Simulation summary

crystal	symmetry	system	theory	result
tetragonal AgNi2Co3	P4/mmm, No. 123	-	WC	density of states within about 0.2 eV of the Fermi energy 1.244 states/eV per atom; spin polarisation of the electronic states near the Fermi level -76.62 %; largest single-site spin moment (m_max) 1.781 Bohr magnetons
tetragonal ScRhZn2	I4/mmm, No. 139	-	HSE06 hybrid DFT	density of states within about 0.2 eV of the Fermi energy 0.247 states/eV per atom; Fermi-surface average of vF 8.672 10⁵ m/s
orthorhombic La2Rh2Sb	Immm, No. 71	-	HSE06 hybrid DFT	density of states within about 0.2 eV of the Fermi energy 0.383 states/eV per atom
trigonal Cu2Ga2Sn	P-3m1, No. 164	-	GGA-PBEsol	density of states within about 0.2 eV of the Fermi energy 0.339 states/eV per atom; Drude plasma energy ħω_p averaged over directions 8.366 eV; ωp (basal plane) 8.022 eV; c-axis unscreened plasma energy 9.013 eV; directionally averaged resistivity–mean free path product 8.416 10⁻¹⁶ Ω m²; resistivity–mean free path product in the basal plane 9.023 10⁻¹⁶ Ω m²
Co2AgAl3	P4/mmm	-	GGA-PBEsol	density of states within about 0.2 eV of the Fermi energy 0.515 states/eV per atom; VRH shear modulus G 67.72 GPa; Young's modulus E in the Hill approximation 176.7 GPa; c11 262.9 GPa; c12 90.86 GPa; c13 129.1 GPa
rhombohedral Sc2SbTe	R-3m, No. 166	using the Sc2SbSe cell parameters	SOGGA	density of states within about 0.2 eV of the Fermi energy 0.432 states/eV per atom; Fermi-surface average of vF 5.815 10⁵ m/s; Drude plasma energy ħω_p averaged over directions 4.813 eV; ωp (basal plane) 4.869 eV; c-axis unscreened plasma energy 4.699 eV; directionally averaged resistivity–mean free path product 14.49 10⁻¹⁶ Ω m²
hexagonal WRh3	P63/mmc, No. 194	-	r2SCAN meta-GGA	density of states within about 0.2 eV of the Fermi energy 0.727 states/eV per atom
orthorhombic AuAl	Pnma, No. 62	-	r²SCAN-L	density of states within about 0.2 eV of the Fermi energy 0.239 states/eV per atom